[SOGGA11] In2Al2N3Sb (Pm): ΔEf = -0.1 eV/atom
[r²SCAN] Ta2CAs (R3m): bulk resistivity at room temperature = 23 μΩ·cm
[r²SCAN] InGa3P2As2 (P3m1): softest optical mode frequency at q = 0 (negative if unstable) = 43.24 cm-1, directionally averaged lattice thermal conductivity κL at 300 K = 18.60 W/m-K, κL perpendicular to c at 300 K = 21.30 W/m-K, mean κ_lat of the monoisotopic crystal at T = 300 K = 18.89 W/m-K
[PBEsol] In3GaN4 (P-4m2): V/N = 14 Å^3/atom
[TM] Ti2NbSb (No. 40): calculated band gap = 0.0 eV
[r²SCAN] ZrAgGa2 (No. 123), (001) in-plane biaxial strain of +3%, no out-of-plane cell relaxation: softest optical mode frequency at q = 0 (negative if unstable) = 81.87 cm-1
[PBEsol+DMFT] TaNb3Se2 (P4mm): calculated band gap = 0.0 eV
[revM11] La2NbAsO8 (No. 119), (100) biaxial strain, ε = +2%: calculated lowest direct band-gap energy E_dir = 11.57 eV